DFT results

cubic antiperovskite Sr<sub>3</sub>AsN; AFQMC on the volume (with the RPA's size correction); bulk modulus by AFQMC: 51.9 GPa; volume by AFQMC: 26.19 Å³ per atom; correction by AFQMC to the volume: -0.5 %